Calculated properties

With r2SCAN+rVV10, we obtain for W3Se4S2 (space group P-6m2, No. 187) an electron effective mass mn* (density of states) of 1.1 m₀, an effective density of states in the conduction band at 300 K of 3e+19 per cm³, an energy of the next conduction band above the lowest one of 0.97 eV, an effective mass of holes of 0.88 m₀, a hole density-of-states effective mass of 0.84 m₀ and an effective density of states at the valence band edge at 300 K of 1.9e+19 per cm³.
Calculations on ZrYO3 (space group C2, No. 5) with DFT (r2SCAN) yield an electron effective mass mn* (density of states) of 3.2 m₀, an effective density of states in the conduction band at 300 K of 1.5e+20 per cm³, an energy of the next conduction band above the lowest one of 0.17 eV, an effective mass of holes of 12 m₀, a hole density-of-states effective mass of 9.5 m₀ and an effective density of states at the valence band edge at 300 K of 7.4e+20 per cm³.